When the reaction C2H4(g) → C2H4* (addition to dangling bonds; one C atom bonds to each site) at the two atoms of one dimer (bare Ge and bare Ge) on H-terminated Si(001)-(2×1) except at the reaction site (2.36 nm² cell) is calculated with r²SCAN+rVV10, the length of the shorter of the two newly formed C–Ge bonds in the product is 2.02 Å and the length of the longer of the two newly formed C–Ge bonds in the product is 2.02 Å.
When Cl on O's site in β-Ga2O3 in C2/m (threefold (two octahedral Ga neighbors) O site, charge +1, no free-carrier scattering, 1e20 defects/cm³, averaged over directions) is calculated with PBEsol (partly with r²SCAN force constants) + T-matrix and Boltzmann transport (remark: the same calculation in r2SCAN missed its lab check on dopants that give free carriers; the defect's scattering is probably a little low; probably a little high, from the phonon mesh), the suppression of the phonon thermal conductivity at 300 K is 11 % and the added lattice thermal resistivity Δ(1/κ_L) at 300 K is 6.9 m K/kW.
We ran HSE06 on interstitial H in h-boron nitride in P6_3/mmc (at the measured lattice, charge 0, spin 1/2, about C3v symmetry, nucleus: B with 1 H at 1.37 Å and 3 N at 1.48 Å, 1.37 Å from the atom with the most spin) (remark: this charge is never the stable one; in a test radical the isotropic part was over 25% off the all-electron value) and found that its isotropic ¹¹B hyperfine coupling constant is -28.1 MHz and its b(¹¹B) (A∥ = a + 2b) is 8.84 MHz.
We ran optB88-vdW//r²SCAN+rVV10 on an inhibitor layer of 1-octanethiol (bound by OctSH → C8H17S* + ½ H2) on bare TiN(100) surface (1.78 nm² cell) (remark: r2SCAN+rVV10 missed its lab check on layers' densities and losses) and found that its ΔE per molecule added, θ = 0 → 0.6 nm⁻² is -1.97 eV, its ΔE per molecule added, θ = 0.6 → 1.1 nm⁻² is -2.27 eV, its ΔE per molecule added, θ = 1.1 → 1.7 nm⁻² is -2.19 eV, its ΔE per molecule added, θ = 1.7 → 2.2 nm⁻² is -1.76 eV, its ΔE per molecule added, θ = 2.2 → 3.4 nm⁻² is -2.14 eV and its ΔE per molecule added, θ = 3.4 → 3.9 nm⁻² is -1.36 eV.
We ran HSE06 on r²SCAN+rVV10 geometries on monoclinic Hf0.5Zr0.5O2 (P21/c) alloyed with In and Nb at 12.5% and 12.5% of the metal sites, respectively (stress-free, one quasi-random Hf12Zr12In4Nb4O64 cell) (remark: not checked against measurements) and found that its highest occupied level relative to that of the polar Pca2_1 phase, aligned at the anions is 0.01 eV and its conduction-band offset relative to the polar Pca21 phase (anion-aligned) is -0.17 eV.
When the reaction CF3COOH → C2OF3* + O* + H* (in which further bonds part too) on bare Mo(110) (1.12 nm² cell, gas at 10 Pa) is calculated with transition-state theory on r²SCAN+rVV10 (remark: this method missed its lab check on sticking probabilities; other bonds change too), the log10 of the net rate per site in s⁻¹ at 150 °C, for this reaction in the absence of competing ones is 4.4, the log10 of the net rate per site in s⁻¹ at 250 °C, for this reaction in the absence of competing ones is 4.3, the log10 of the net rate per site in s⁻¹ at 350 °C, for this reaction in the absence of competing ones is 4.3 and the log10 of the net rate per site in s⁻¹ at 450 °C, for this reaction in the absence of competing ones is 4.3.
When (2,4-dimethylpentadienyl)(ethylcyclopentadienyl)ruthenium adsorbed on amorphous Al2O3 with 7.2×10¹⁴ OH/cm² (1.11 nm² cell) is calculated with r²SCAN+rVV10 (remark: one patch of a glass that a learned potential made; the slab has a lower form), the dipole moment change per cell upon adsorption (positive end outward = positive) is 0.30 e Å, the shift in the adsorption energy due to zero-point vibrations is 0.04 eV and the harmonic ΔS of adsorption at 250 °C and 1 bar is -198 J/(mol K).
When the reaction O(surface) + 1/2 S2(g) → S(surface) + 1/2 O2(g) on rearranged form of bare monoclinic HfO2(001), after replacing 0.9 O per nm² by S (1.05 nm² cell) is calculated with HSE06//r²SCAN+rVV10 (remark: not checked against measurements), the ΔE_r averaged over coverage from 0 to this value is 1.37 eV.
We ran r2SCAN on an O atom (bonded to 2 In and 1 Zn at 1.93 to 2.13 Å) in melt-quenched amorphous InGaZnO4 (quench rate 270 K/ps) (defect-free, quenched sample 6) (remark: such values missed their lab check; a learned potential made the glass) and found that its C_Q(¹⁷O) is 3.71 MHz and its EFG tensor asymmetry is 0.48.
When a single I impurity on a subsurface Ni site 4.0 Å deep in ferromagnetic Ni(111) is calculated with r²SCAN+rVV10 on rescaled rev-vdW-DF2 geometries (remark: the same calculation in rev-vdW-DF2 missed its lab check on pure metals), the substitutional defect formation energy E_f (I source: gaseous HI − ½ H2, Ni sink: ferromagnetic solid Ni) is 2.69 eV.
When an inhibitor layer of butanethiol (bound by BuSH + OH* → C4H9S* + H2O) on amorphous SiO2 with 4.1×10¹⁴ OH/cm² (1.45 nm² cell) is calculated with rev-vdW-DF2//r²SCAN+rVV10 (remark: r2SCAN+rVV10 missed its lab check on layers' densities and losses; one patch of a glass that a learned potential made; the full layer is unfavourable at 200 °C and 100 Pa; the slab has a lower form; this layer may not form), the ΔE per molecule added, θ = 2.8 → 3.4 nm⁻² is 0.65 eV and the ΔE per molecule added, θ = 3.4 → 4.1 nm⁻² is 1.01 eV.
We ran r²SCAN+rVV10 on wurtzite GaN ((0001) film at -1% biaxial strain, single domain) (remark: not checked against measurements) and found that its elastic constant C11 is 382 GPa, its elastic constant C12 is 153 GPa, its elastic constant C13 is 103 GPa, its elastic constant C33 is 426 GPa and its elastic constant C44 is 95 GPa.
We ran r2SCAN on missing O atom near the interface of amorphous HfO2 with amorphous InGaZnO4 (0.7 Å into the amorphous HfO2 from interface 2, total charge 0, reaction: the O vacancy + H2 → 2 H on its cations) (remark: one path at one site in one model; a lower spin state wasn't relaxed; only H's modes are counted; not checked against measurements) and found that its zero-point vibrational energy (ZPVE) correction to the forward barrier height, with H is -0.161 eV, its change in forward barrier height due to zero-point energy, deuterated is -0.114 eV, its change in reverse barrier height due to zero-point energy, H case is -0.140 eV, its ZPVE correction to the reverse reaction barrier with D is -0.099 eV, its ZPE correction to the reaction energy (H) is -0.021 eV and its ZPE correction to the reaction energy (D) is -0.015 eV.
When the reaction [C5H7O2]* + Hf(NO3)4 → NO3* + [C5H7O2]Hf(NO3)3 at a full inhibitor layer of acetylacetone (enol) (bound by Hacac + NH2* → C5H7O2* + NH3; 3.4 per nm²) on a-Si3N4 slab terminated by NH2 (4.3 nm⁻²) and NH (4.3 nm⁻²) (1.16 nm² cell, gas at 10 Pa) is calculated with transition-state theory on optB88-vdW//r²SCAN+rVV10 (remark: not checked against measurements; a higher saddle may lie on the way; from a constrained structure, not a true saddle; its edge-sharing tetrahedra may be unusually reactive; one patch of a glass that a learned potential made; the slab has a lower form; with estimated vibrations), the Arrhenius activation energy for reaction from the adsorbed state (250 °C) is 4.32 eV, the log10[k(250 °C)/s⁻¹] for the adsorbed precursor state reacting is -28.5, the log k_b (base 10, backward reaction, s⁻¹) at 250 °C is -20.3 and the log10 of the fraction of impinging molecules that react at 250 °C is -33.5.
When an isolated system of one neutral boron atom and one neutral titanium atom (lowest electronic state found) is calculated with scalar-relativistic r²SCAN, the splitting between the two lowest-energy electron configurations found (R = 0.15 Å) is 0.60 eV, the splitting between the two lowest-energy electron configurations found (R = 0.2 Å) is 0.07 eV, the splitting between the two lowest-energy electron configurations found (R = 0.25 Å) is 0.09 eV, the splitting between the two lowest-energy electron configurations found (R = 0.3 Å) is 0.43 eV, the splitting between the two lowest-energy electron configurations found (R = 0.7 Å) is 0.45 eV and the splitting between the two lowest-energy electron configurations found (R = 0.8 Å) is 0.28 eV.
We ran DD-RSH-CAM on interstitial Ni in B20 ruthenium monosilicide (remark: a lower state may be missing; a further charge may be stable; this method missed its lab check) and found that its q_max (stable charge states) is 1 e.
We ran ωB97M-V//ωB97X-D3(BJ) on gas-phase elimination of an atomic iodine anion from CClBrI2⁻ to leave CClBrI (remark: not checked against measurements) and found that its dissociation energy (T = 0 K) is 0.47 eV.
When vapor-phase Sr(O2CH) splitting into one strontium atom and O2CH is calculated with PBE0-D3(BJ)//ωB97X-D3(BJ) (remark: not checked against measurements), the BDE at 0 K is 4.68 eV.
We ran r2SCAN on Mo at the Ru(0001)/TiN(111) coincidence interface with Ti-terminated TiN (one solute atom per 1.01 nm², matched at 16:13 surface cells, rotated by 13.9°, TiN strained by 0.3% and 0.3%) (remark: not checked against measurements; an idealized interface, with no sites tried inside the TiN; the conductor would break within itself first) and found that its fracture-surface segregation energy of a solute in Ru, from a bulk substitutional site to the Ru fracture surface, negative if bound is -0.41 eV.
We ran HSE06 on r²SCAN+rVV10 geometries on polar orthorhombic HfO2 (space group Pca2_1) with 6.25% of the cations replaced by V and 3.12% of the anions replaced by N (stress-free, one quasi-random Hf30V2O62N2 cell, uniform polarization reversal through the tetragonal structure) (remark: not checked against measurements) and found that its energy barrier to polarisation reversal, ΔE_b is 71.2 meV per formula unit.
We ran RPBE//rev-vdW-DF2 on the reaction MoO2* → MoO* + O* on Si-terminated tetragonal MoSi2(112) precovered with 16.9 Si per nm² (1.24 nm² cell) (remark: this method puts whole depositions too far uphill; the surface itself rearranges; the layer rearranges into a lower form than its reference; the layer has a lower arrangement that the search missed) and found that its reaction energy for separately adsorbed reactants and products is -0.26 eV.
We ran harmonic transition-state theory on r²SCAN+rVV10//rev-vdW-DF2 on CH3C(CH)NCHC* → CH3C(CH)N* + CHC* on Si-terminated CoSi2(111) (remark: the same calculation in rev-vdW-DF2 missed its lab check on barriers) and found that its lg(k_fwd/s⁻¹) at 200 °C is -0.8, its lg(k_fwd/s⁻¹) at 300 °C is 1.9, its lg(k_fwd/s⁻¹) at 400 °C is 3.8 and its 300 °C reverse rate constant per site at unit coverages, log10(k/s⁻¹) is 1.6.
When Ru on Ge's site in rutile GeO2 in P42/mnm (in its lowest form at each charge) is calculated with DD-r²SCAN (remark: the supercell may bias an open shell's anisotropy; not checked against measurements), the lowest eigenvalue of the elastic dipole tensor in charge state 0 (positive for lattice expansion) is 4.2 eV, the median of the three elastic dipole tensor eigenvalues for the defect with charge 0 (positive when the crystal tends to expand) is 7.6 eV and the largest eigenvalue of the defect force-dipole tensor at charge 0 (positive when the defect expands the lattice) is 13.1 eV.
We ran ωB97X-D3(BJ) on gaseous Hf(OtBu)3⁺ (singlet, cation of: tris(tert-butoxo)hafnium) and found that its Hirshfeld charge of the hafnium atom is 1.15 e and its Hirshfeld charge on each tert-butoxo ligand is -0.05 e.
When an O atom (bonded to 2 In and 1 Zn; 3.80 Å from the defect) at interstitial H (charge -1; as a hydroxyl; nearest metals In at 2.6 Å, Zn at 2.7 Å, In at 2.7 Å, In at 2.7 Å and In at 2.8 Å) in amorphous mixed oxide of indium, gallium and zinc in the atomic proportions 2:1:2 is calculated with HSE06 on r²SCAN geometries (remark: such values missed their lab check; a learned potential made the glass; it may ionize in a larger cell; metals trap two of the electrons, and in HSE06 such forms are almost never as stable as charge +1; includes a lasting rearrangement of the glass; the sign means little, as η is near 1), the C_Q(¹⁷O) is -4.64 MHz.
When the reaction Ni(acnac)* + Hacnac(g) → Ni(acnac)2* + H* (on O) (acnac = 4-iminopent-2-en-2-olate) at a top Ni atom (originally bonded to 5 O) on bare NiO(100) surface (1.38 nm² cell) is calculated with r²SCAN+rVV10 (remark: not checked against measurements), the reaction energy for uptake of the ligand is -1.88 eV.
We ran ωB97M-V without VV10//ωB97X-D3(BJ) on gaseous MoH4 (name: molybdenum tetrahydride) and found that its permanent electric dipole moment is 0.01 D.
We ran RPBE//rev-vdW-DF2 on SiH2Cl_ad → SiHCl_ad + H_ad on RhSi(011) (MnP-type, Si-terminated, axes b < a < c) and found that its forward activation barrier from the adsorbed reactant is 0.37 eV.
When (CH3)2NNH2 adsorbed on the W(110) surface is calculated with r²SCAN+rVV10//rev-vdW-DF2 (remark: the same calculation in rev-vdW-DF2 missed its lab check on binding energies), the Gibbs adsorption energy within the harmonic approximation at 200 °C and 10 Pa is -0.74 eV, the Gibbs adsorption energy within the harmonic approximation at 300 °C and 10 Pa is -0.46 eV and the Gibbs adsorption energy within the harmonic approximation at 400 °C and 10 Pa is -0.19 eV.
We ran PBE0-D3(BJ)//ωB97X-D3(BJ) on the gas-phase silylation Cu(iPr-amd) + Si2H6 → Cu(SiH3) + SiH3N(C(CH3)(NCH(CH3)2))(CH(CH3)2) (iPr-amd: N,N'-diisopropylacetamidinate) (remark: not checked against measurements) and found that its H(products) − H(reactants) at 298 K is -50.0 kJ/mol.
We ran HSE06 on r²SCAN geometries on a Zn atom (bonded to 3 O; to 4 O without the defect; 3.21 Å from the defect) at interstitial H (charge -1; as a hydroxyl; nearest metals Zn at 2.2 Å, Zn at 2.4 Å, In at 2.6 Å, In at 2.6 Å and In at 2.7 Å) in a-InZnO (In:Zn = 1:1) (remark: such values missed their lab check; a learned potential made the glass; metals trap two of the electrons, and in HSE06 such forms are almost never as stable as charge +1; includes a lasting rearrangement of the glass) and found that its C_Q (e²qQ/h) of ⁶⁷Zn is 23.8 MHz.
When the gas-phase ligand exchange SiH3N(CH3)2 + AlH(CH3)2 → SiH4 + Al(N(CH3)2)(CH3)2 is calculated with transition-state theory with Eckart tunneling on PBE0-D3(BJ)//ωB97X-D3(BJ) (remark: not checked against measurements; overstated, as the saddle lies below the reactants), the log₁₀ of the second-order rate constant (cm³ molecule⁻¹ s⁻¹) in the infinite-pressure limit at 100 °C is -9.6, the log₁₀ of the second-order rate constant (cm³ molecule⁻¹ s⁻¹) in the infinite-pressure limit at 200 °C is -10.6, the log₁₀ of the second-order rate constant (cm³ molecule⁻¹ s⁻¹) in the infinite-pressure limit at 300 °C is -11.4 and the log₁₀ of the second-order rate constant (cm³ molecule⁻¹ s⁻¹) in the infinite-pressure limit at 400 °C is -12.0.